At the rVV10 level, vanadium at the Hf position in triclinic HfAt₄ (P-1, #2) (1 in 6) shows an energy of substitution of 2.29 eV. According to WC, Se at the Si position (site 2 of 2) in 4H-SiC (1 in 16) (remark: doubtful: it includes the strain energy of another functional's geometry) has an energy of substitution of 5.96 eV. At the SOGGA level, S substituting for Br (4-fold site) in RbCu2Br3 (Cmcm) (1 in 12) (remark: doubtful: it includes the strain energy of another functional's geometry) shows an energy of substitution of 0.35 eV. At the LDA level, Au at the Mo position in D019 MoCo₃ (1 in 6) (remark: doubtful: it includes the strain energy of another functional's geometry) shows an energy of substitution of 2.49 eV. According to LDA, Au at the Co position in rhombohedral Nb₂Fe₃Co (R-3m, #166) (1 in 4) (remark: doubtful: it includes the strain energy of another functional's geometry) has an energy of substitution of 0.87 eV. According to HSE06+D3(BJ), Cl at the Se position (6-fold site) in rhombohedral Bi₂Se₃ (R-3m, #166) (1 in 21) has an energy of substitution of -0.02 eV. According to r²SCAN, Fe at the Ni position (next to 3 Ge and 3 Si) in monoclinic ordered PtNiGe₁.₂₅Si₀.₇₅ (Cm, #8) (1 in 8) has an energy of substitution of 0.57 eV. At the WC level, In substituting for Hg in HgMgSeTe (R3m) (1 in 7) (remark: doubtful: it includes the strain energy of another functional's geometry) shows an energy of substitution of -0.32 eV.